Computed values

Calculations on trigonal RbAgPtF6 (P312, trigonal) with DFT-r2SCAN yield a mn* parallel to the (001) plane of 9.4 m0 and an effective electron mass in the c direction of 11 m0.
With DFT-r2SCAN, we obtain for orthorhombic Ba4AgZn3 (Pmm2, orthorhombic) an atomic volume of 35.5 Å3/atom.